Calculated properties

## α-quartz SiO2 (space group P3221), vacancy of O next to a vacancy of Si, in its lowest form at each charge
HSE06 hybrid DFT results
remark: depends on the cell's size; not checked against measurements
min eig(Pij), elastic dipole tensor, q = -2, EF − E_VBM = 0 (positive for expansion): -40.4 eV
middle principal elastic dipole moment at charge -2, Fermi level at VBM (sign convention: positive expands the crystal): -22.4 eV
P1 in the -2 charge state for EF = Ev (elastic dipole principal values ordered P1 ≥ P2 ≥ P3, positive for dilatation of the crystal): 3.5 eV

## isolated W adatom on 2 ML of pseudomorphic Cu on Rh(111)
transition-state theory on r2SCAN+rVV10 results
remark: not checked against measurements; the adatom is metastable, as it's lower once it enters or rearranges the surface; it's partly embedded in the top layer; the program warned about an electronic state; functionals disagree on its spin; the slab's magnetism may be an artefact; the added element's arrangement is assumed; the prefactor is assumed, and may be tenfold off
atomic exchange rate per path, adatom with surface atom, at 25 °C: 4.5e+08 s⁻¹
atomic exchange rate per path, adatom with surface atom, at 100 °C: 3.8e+09 s⁻¹
atomic exchange rate per path, adatom with surface atom, at 250 °C: 4.8e+10 s⁻¹
atomic exchange rate per path, adatom with surface atom, at 400 °C: 2.1e+11 s⁻¹

## hydroxylated (0001) surface of hexagonal La₂O₃ with 10.0 OH groups per nm², surface O atom (bonded to 4 La; 3.1 Å below the adsorbate-free surface's top heavy atom) beside intact adsorbed HCOOH, areal coverage of 0.83 per square nanometer
r2SCAN+rVV10 results
remark: one of several forms of this termination; the surface is metastable, as it has a lower form; at best metastable, as a reacted form is lower; a bond of the surface opens
minimum O–La bond length: 2.43 Å
longest O–La bond length: 2.97 Å

## CoSi₂(111) surface reaction CoH(PF₃)₄* → Co(PF₃)₄* + H* (Si-terminated slab, 6.1 at./nm² of preadsorbed Si), slab area 1.49 × 10⁻¹⁴ cm² per cell
RPBE//rev-vdW-DF2 results
remark: the surface itself rearranges; the barrier may be too low, as DFT didn't follow the whole path
activation energy of the reverse reaction from the separately adsorbed products: 1.44 eV

## Hf(CH3O)(MeCp)2(CH3) adsorbed on Si-terminated HfSi(210) (axes b < c < a)
rev-vdW-DF2 results
remark: this method missed its lab check on binding energies
harmonic free energy of adsorption at 10 Pa and 200 °C: -0.15 eV
harmonic free energy of adsorption at 10 Pa and 300 °C: 0.20 eV
harmonic free energy of adsorption at 10 Pa and 400 °C: 0.55 eV

## non-crystalline In-Ga oxide of metal composition In:Ga = 2:1, O atom (bonded to 3 In and 1 Ga; 2.82 Å from the defect) at interstitial H (charge -1; as H on metal; nearest metals In at 1.9 Å, In at 1.9 Å, Ga at 2.6 Å, In at 3.2 Å and Ga at 3.3 Å)
r2SCAN meta-GGA results
remark: not checked against measurements; a learned potential made the glass; usually not the lowest form at this charge; includes a lasting rearrangement of the glass; without the cell's charged background, about 0.2 eV higher per unit of positive charge; with the core hole its sign may differ
O 1s BE shift (initial state only) vs. mean O BE of the defect-free film: 0.21 eV
O 1s binding energy shift without final-state effects, relative to the same atom in the absence of the defect: 0.05 eV

## splitting of Al(CH₃)₂* into Al(CH₃)* and CH₃* on the NiAl(100) surface with aluminum as the outermost layer
optB88-vdW//rev-vdW-DF2 results
remark: this method puts whole depositions too far uphill
reaction energy with each species adsorbed separately: -0.89 eV

## H/Si(110) surface, H-covered everywhere but the reaction site, reaction GeH3* → GeH* + H2(g) (elimination from an adsorbed fragment; the group's H leaves with one of its own H atoms) at two bonded surface atoms (Ge-GeH3 and Ge-H), slab model with a 1.25 nm² lateral cell
transition-state theory on r2SCAN+rVV10 results
remark: not checked against measurements; a higher saddle may lie on the way; the surface rearranged as it relaxed
log10 k (k in s⁻¹) at 400 °C: 0.8
log10 k (k in s⁻¹) at 600 °C: 3.7
log10 k (k in s⁻¹) at 800 °C: 5.5
log10 k (k in s⁻¹) at 1000 °C: 6.8

## o-HfO₂ (space group Pca2₁), oxygen interstitial, net spin moment: 1 μB for charge -1, 0 μB for charge -2
HSE06 hybrid DFT results
remark: one charge is never the lowest (negative U); such energies were too low in their lab check
vertical transition energy for radiative electron capture, initial charge state -1: 2.39 eV
vertical excitation energy from the defect level to the CBM, initial charge state -2: 5.70 eV
vertical luminescence energy for valence-band hole capture, initial defect charge -2: 0.39 eV
vertical absorption energy for exciting a valence band electron to the defect at charge -1: 3.70 eV

## bixbyite Sc₂O₃, nitrogen replacing oxygen, total magnetic moment 1 μB for q = +4 and 2 μB for q = +3, metastable configuration at q = +3
HISS results
remark: it has rearranged away from the named sites; one charge is never the lowest (negative U); this method missed its lab check
transition level ε(+4/+3) measured from the VBM: 3.96 eV
transition level ε(+4/+3) measured down from the CBM: 2.70 eV

## rutile TiO₂, gallium-vacancy pair (Ga_Ti–Va_O), charge 0, spin 1/2, about C1 symmetry, nucleus: Ti with 6 O at 1.84 to 2.06 Å, 2.82 Å from the atom with the most spin
PBEsol on HSE06 geometries results
remark: the defect's images may have set the spin's place
Voronoi atomic spin population ρ: 0.117 electrons

## an intermediate of the gas-phase ligand exchange ReF6 + AlI3 → ReF5I + AlFI2, doublet, with both the old and the new bonds
r2SCAN-D4//ωB97X-D3(BJ) results
remark: not checked against measurements; strong spin-orbit coupling is left out
enthalpy at 298 K with respect to the infinitely separated reactants: -21.1 kJ mol⁻¹